Calculated properties

Within PBE0, Sr3Hf2O7 (space group Ccce) is found to have a calculated E_gap of 6.42 eV. Within r2SCAN+DMFT at 600 K with a fixed double counting, paramagnetic, from the conductivity under 0.5 eV, TiCr3Mn2B4 (space group Amm2) (double counting: fixed, bands: r2scan, kelvin: 600, wavelength: 5000) is found to have a DMFT plasma energy from the partial conductivity sum rule with a cutoff of 0.5 eV of 4.56 eV.